{"formula": "near-interface H interstitial in the o-HfO2(100)/a-SiO2 stack", "case": "distance to interface 2 = 1.0 Å, in a-SiO2, CN(O) = 1 at q = +1, CN(Hf) = 1 and CN(Si) = 1 at q = -1", "xc": "HISS", "remark": "one site in one model; the same calculation in HSE06 missed its lab check", "transition level above valence band of orthorhombic HfO2 (+1/-1) [eV]": 5.24}
{"formula": "V_O near the interface of orthorhombic HfO2 with its (100) face on amorphous Al2O3", "case": "1.9 Å from interface 2 in a-Al2O3, coordinated by 3 Al", "xc": "r2SCAN", "remark": "one site in one model; a metastable level in HSE06; not converged with the cell's size; the same calculation in HSE06 missed its lab check", "transition level above valence band of orthorhombic HfO2 (+1/0) [eV]": 2.35}